Calculated properties

MgGeBi2 (I-42d), (211) surface
functional: r2SCAN+rVV10
surface energy: 0.53 J/m²

MgAl2SbAsSe4 (P3m1)
functional: HSE06
computed least direct gap: 1.88 eV